At the ωB97M-V/SMD//B3LYP-D4 with no outer waters level, [AuCl2(H2O)2]⁺ in aqueous solution (square planar, singlet) shows a q_IAO(Au) of 1.30 e, an average IAO charge per Cl ligand of -0.38 e, an average net charge per water ligand from IAO population analysis of 0.24 e and a highest IAO charge on any H atom of 0.468 e.
At the ωB97M-V/SMD//B3LYP-D4 with no outer waters level, [Au(C2H3N3)(OH)(H2O)2]²⁺(aq) (square planar, singlet, ligand bound by 1 ring N, protonated at ring N; ligand, in any protonation state: 1,2,4-triazole) shows a q_IAO(Au) of 1.50 e, an intrinsic atomic orbital charge on the 1,2,4-triazole ligand of 0.46 e, an IAO fragment charge of the hydroxido ligand of -0.41 e, an average net charge per water ligand from IAO population analysis of 0.23 e and a highest IAO charge on any H atom of 0.470 e.
According to ωB97M-V/SMD//B3LYP-D4 with no outer waters, [Au(C2H3N3)(OH)](aq) (linear, singlet, ligand bound by 1 ring N, protonated at ring N; ligand, in any protonation state: 1,2,4-triazole) has a q_IAO(Au) of 0.47 e, an intrinsic atomic orbital charge on the 1,2,4-triazole ligand of 0.23 e, an IAO fragment charge of the hydroxido ligand of -0.70 e and a highest IAO charge on any H atom of 0.392 e.
According to ωB97M-V/SMD//B3LYP-D4 with no outer waters, [Au(C2O4)(H2O)]⁻ dissolved in water (linear, singlet, ligand bound by 1 carboxyl O; ligand, in any protonation state: oxalate) has a q_IAO(Au) of 0.54 e, an intrinsic atomic orbital charge on the oxalate ligand of -1.72 e, a total IAO partial charge of the H₂O ligand of 0.18 e and a highest IAO charge on any H atom of 0.453 e.
At the ωB97M-V/SMD//B3LYP-D4 with no outer waters level, [Au(SO4)(H2O)]⁻ dissolved in water (linear, singlet, ligand bound by 1 sulfuryl O; ligand, in any protonation state: sulfate) shows a q_IAO(Au) of 0.55 e, an IAO fragment charge of the SO4 ligand of -1.73 e, a total IAO partial charge of the H₂O ligand of 0.18 e and a highest IAO charge on any H atom of 0.453 e.
At the ωB97M-V/SMD//B3LYP-D4 with no outer waters level, aqueous [Au(NH3)(OH)(H2O)2]²⁺ (square planar, singlet) shows a q_IAO(Au) of 1.49 e, an intrinsic atomic orbital charge on the ammonia ligand of 0.45 e, an IAO fragment charge of the hydroxido ligand of -0.41 e, an average net charge per water ligand from IAO population analysis of 0.24 e and a highest IAO charge on any H atom of 0.467 e.